Simulation summary

DFT (r2SCAN) run on rhombohedral Na2TaBiO6 [R3], Hg(Na) (site 2 of 2), 1 out of 8 (remark: doubtful) finished: length of lattice vector c = 13.95 angstrom, mean dopant–neighbour distance over the 3 closest atoms = 2.228 angstrom
DFT (r2SCAN) run on orthorhombic Ca2RhNi3Sb4 [C222] finished: length of lattice vector c = 10.13 angstrom
DFT (r2SCAN) run on hexagonal Bi2Si3O9 [P63/m], Se(Bi), 1 out of 4 (remark: doubtful) finished: length of lattice vector c = 9.593 angstrom
DFT (r2SCAN) run on rhombohedral ordered PbSe0.625Te0.375 [R-3m], Li(Pb) (site 2 of 4), 12.5% Li doping (remark: doubtful) finished: length of lattice vector c = 86.94 angstrom
DFT-PBEsol run on KH4F5 [I41/a], Se substituting for F (3-fold site), 1 in 20 (remark: doubtful) finished: length of lattice vector c = 13.42 angstrom, ΔV/V (per-atom volumes) = 7.722 %
DFT-PBEsol run on tetragonal ZnV2O4, Gd(V), 1 out of 8 (remark: not the ground state) finished: length of lattice vector c = 8.360 angstrom, mean dopant–neighbour distance over the 6 closest atoms = 2.239 angstrom, ΔV/V (per-atom volumes) = 4.255 %
DFT (r2SCAN) run on reidite (ZrSiO4) [I41/a], Ir(Si), 25% Ir doping finished: length of lattice vector c = 10.48 angstrom, mean dopant–neighbour distance over the 4 closest atoms = 1.948 angstrom, ΔV/V (per-atom volumes) = 3.596 %
DFT (r2SCAN) run on trigonal AgAl5 [P3m1], In(Al) (site 6 of 10), 1 out of 40 (remark: doubtful) finished: length of lattice vector c = 27.63 angstrom
r²SCAN+D3(BJ) run on trigonal ordered PtS0.75Te1.25 [P3m1], I(Te) (site 2 of 5), 1 out of 20 (remark: doubtful) finished: length of lattice vector c = 21.05 angstrom
DFT (r2SCAN) run on CdAs2 [I4122], Fe substituting for As, 1 in 16 finished: length of lattice vector c = 4.635 angstrom, mean dopant–neighbour distance over the 4 closest atoms = 2.572 angstrom, ΔV/V (per-atom volumes) = -0.731 %
DFT (r2SCAN) run on ferroelectric LiTaO3 [R3c], Zn substituting for Ta, 1 in 8 (remark: doubtful) finished: length of lattice vector c = 13.89 angstrom
DFT (r2SCAN) run on Ag2ZnCl4 [I-4] (remark: doubtful) finished: length of lattice vector c = 10.96 angstrom
r²SCAN+D3(BJ) run on Na2MgH4S2O8 [P-1] (remark: doubtful: two programs disagree under rev-vdW-DF2) finished: length of lattice vector c = 7.231 angstrom
DFT (r2SCAN) run on orthorhombic PtCuAl6 [Pmmm], Au(Pt), 25% Au doping finished: length of lattice vector c = 7.685 angstrom, mean dopant–neighbour distance over the 12 closest atoms = 2.733 angstrom, ΔV/V (per-atom volumes) = 0.680 %
DFT (r2SCAN) run on tetragonal scheelite BiVO4, S(O), 6.25% S doping finished: length of lattice vector c = 12.15 angstrom, d_avg (doped site to nearest atom) = 2.350 angstrom, ΔV/V (per-atom volumes) = 9.197 %
DFT-PBEsol run on TlCrBF6 [P1] finished: length of lattice vector c = 6.812 angstrom, crystal density = 4.002 g/cm3, average nearest-neighbor distance ⟨d_NN⟩ = 1.679 angstrom, average distance d_avg from Tl to the 2 nearest atoms = 2.560 angstrom
DFT (r2SCAN) run on orthorhombic ordered Sn0.0625Si0.9375 [Pmm2], As(Si) (site 2 of 11), 1 out of 30 (remark: doubtful) finished: length of lattice vector c = 10.95 angstrom
DFT (r2SCAN) run on tetragonal ReSTe [I-4m2], Pt(Re), 1 out of 8 finished: length of lattice vector c = 10.33 angstrom, mean dopant–neighbour distance over the 3 closest atoms = 2.441 angstrom, ΔV/V (per-atom volumes) = 3.673 %
DFT (r2SCAN) run on trigonal Ru2Co4Cu [P3m1], Al(Co) (site 6 of 8), 12.5% Al doping (remark: doubtful) finished: length of lattice vector c = 28.67 angstrom
r²SCAN+rVV10 run on triclinic HPb2PF10 [P-1], O(F) (site 3 of 5), 10% O doping (remark: doubtful) finished: length of lattice vector c = 8.856 angstrom
DFT (r2SCAN) run on SrCaTi2N4 [P4mm], S substituting for N (site 3 of 3), 1 in 16 finished: length of lattice vector c = 7.609 angstrom, mean dopant–neighbour distance over the 4 closest atoms = 2.377 angstrom, ΔV/V (per-atom volumes) = 3.639 %
DFT (r2SCAN) run on tetragonal SrPdSi3 [I4mm], Sn(Si) (5-fold site), 1 out of 27 (remark: doubtful: the k-mesh, or the interpolation on it, may be too coarse) finished: length of lattice vector c = 10.09 angstrom
DFT (r2SCAN) run on scheelite-type ScVO4 [I41/a], Pd(V), 1 out of 4 finished: length of lattice vector c = 10.50 angstrom, mean dopant–neighbour distance over the 4 closest atoms = 1.924 angstrom, ΔV/V (per-atom volumes) = -0.016 %
DFT (r2SCAN) run on hexagonal LaPdP [P63/mmc], Ba(La), 1 out of 8 (remark: doubtful: the k-mesh, or the interpolation on it, may be too coarse) finished: length of lattice vector c = 8.126 angstrom